DFT results

A Ga–vacancy defect pair (Ga(Al)–V(Al)) in aluminum nitride (charge -2, spin 1/2, about Cs symmetry, nucleus: N with 3 Al at 1.79 to 1.80 Å, 3.49 Å from the atom with the most spin) was studied in DD-PBE0 on HSE06 geometries (remark: rough, as it's sensitive to the k-mesh), where its isotropic hyperfine parameter A_iso of ¹⁴N equals 1.11 MHz and its axial part b of the ¹⁴N hyperfine interaction (A∥ = a_iso + 2b) equals 1.19 MHz.